First-principles data

| formula | space group | system | measured | theory | calculated largest spacing between adjacent energy levels near the Fermi level [eV] | calculated gap between the highest occupied and lowest unoccupied levels [eV] |
|---|---|---|---|---|---|---|
| chalcopyrite ZnSnAs2 | - | - | band gap 0.73 eV | GW (G0W0 from r²SCAN) | 0.522 | 0.522 |
| In5GaP3As3 | Cm | neutral Ga-on-P antisite (site 1 of 3), 36-atom cell | - | HSE06 | 0.546 | 0.000 |
| Cd3Zn3Se2Te4 | No. 6 | Cl incorporated on the Se sublattice (next to 4 Cd), 1-in-4 replacement | - | HSE06 | 1.382 | 0.000 |
| Ba2GeAs2 | No. 14 | - | - | B3PW91 | 1.371 | 1.371 |